formula & space group & system & method & remark & result \\
\hline
CsIrO₂ & R-3m, no. 166 & - & GGA-PBEsol & doubtful & reciprocal of the direction-averaged inverse hole effective mass 1.258 m₀ \\
I₆MnNa₂Sn & R3, no. 146 & - & GGA-PBEsol & - & reciprocal of the direction-averaged inverse hole effective mass 0.515 m₀; G_VRH 7.89 GPa; Young's modulus E in the Hill approximation 20.99 GPa; C11 29.57 GPa; C12 14.50 GPa; C13 16.83 GPa \\
O₅Sc₂Sr₃Te & P4/mmm, no. 123 & - & r²SCAN & doubtful & reciprocal of the direction-averaged inverse hole effective mass 0.659 m₀ \\
KPbTlBr6 & P312 & - & GGA-PBEsol & doubtful & reciprocal of the direction-averaged inverse hole effective mass 3.132 m₀ \\
CsKPdH2 & I4mm & - & r²SCAN & - & reciprocal of the direction-averaged inverse hole effective mass 1.738 m₀ \\
Cu2Al2Te2SeS & P1 & - & r²SCAN & - & reciprocal of the direction-averaged inverse hole effective mass 0.395 m₀; maximum zone-centre phonon frequency ω_max of the modelled cell 394.8 cm^-1; enthalpy of mixing ΔH_mix from the C2 end members Cu₂Al₂SeS₃ and Cu₂Al₂Te₃Se 20.34 meV/atom \\
ordered Ga₀.₅Al₀.₅BP₂ & Amm2, no. 38 & - & OFR2 & - & reciprocal of the direction-averaged inverse hole effective mass 0.284 m₀ \\
Ag₂HgSiTe₄ & I-42m, no. 121 & - & EV93 & doubtful: the gap is so narrow that the bands may be inverted & reciprocal of the direction-averaged inverse hole effective mass 0.126 m₀ \\
HfO₆Si₂ & Cm, no. 8 & - & r²SCAN & - & reciprocal of the direction-averaged inverse hole effective mass 1.818 m₀ \\
O₁₆Sc₇Sr₄Y & Pm, no. 6 & - & r²SCAN & - & reciprocal of the direction-averaged inverse hole effective mass 2.080 m₀; maximum zone-centre phonon frequency ω_max of the modelled cell 651.5 cm^-1; enthalpy of mixing ΔH_mix from the Pnma end members SrY₂O₄ and SrSc₂O₄ 11.65 meV/atom \\
magnesium iron hexahydride & Fm-3m, no. 225 & at p = 20 GPa & r²SCAN & doubtful & reciprocal of the direction-averaged inverse hole effective mass 7.229 m₀ \\
Au₂Cs₂Se₄Th & C2/m, no. 12 & - & GGA-PBEsol & doubtful & reciprocal of the direction-averaged inverse hole effective mass 1.154 m₀ \\
CaCsH₄Rb & I4mm, no. 107 & - & GGA-PBEsol & - & reciprocal of the direction-averaged inverse hole effective mass 1.032 m₀; G_VRH 12.21 GPa; Young's modulus E in the Hill approximation 29.89 GPa; C11 40.77 GPa; C12 8.24 GPa \\
CaClO₂Sb & P2₁/m, no. 11 & - & r²SCAN & - & reciprocal of the direction-averaged inverse hole effective mass 1.224 m₀ \\
CsBaAs & P4/nmm & - & r²SCAN & doubtful & reciprocal of the direction-averaged inverse hole effective mass 1.083 m₀ \\
Al₆AsP₂Sb₃ & P3m1, no. 156 & - & vdW-DF3-opt2 & doubtful: the gap is so narrow that the bands may be inverted & reciprocal of the direction-averaged inverse hole effective mass 0.269 m₀ \\